With DFT-r2SCAN, we obtain for MgCd2Sn2Se5 (space group R3m) (R3m order with 20% unlike pairs) an a of 4.086 Å, a c-axis lattice parameter of 50.30 Å, a density of 6.037 g cm⁻³ and a ⟨d_NN⟩ of 2.870 Å.

With SevenNet-l3i5 (machine-learned potential), we obtain for Ba3Fe2GeO9 (space group P-3m1) a lowest zone-center optical phonon frequency (negative if imaginary) of 101.3 cm-1.